{"compound": "amorphous SiO2 surface bearing 4.1 OH groups per nm²", "system": "reaction [C4H11O2Si]* + Mo(CO)6 → [C4H11O2Si]Mo(CO)5* + CO at a full inhibitor layer of butyltrihydroxysilane (bound by Si(nBu)(OH)3 + H* → SiC4H11O2* + H2O; 2.8 per nm²), less one molecule per cell,, surface cell area 1.45 nm², p = 10 Pa", "method": "transition-state theory on optB88-vdW//r²SCAN+rVV10", "remark": "not checked against measurements; one patch of a glass that a learned potential made; the slab has a lower form; with estimated vibrations", "log10 of the net rate per site in s⁻¹, ignoring competing reactions (150 °C)": -4.8, "log10 of the net rate per site in s⁻¹, ignoring competing reactions (250 °C)": -3.9, "log10 of the net rate per site in s⁻¹, ignoring competing reactions (350 °C)": -3.2}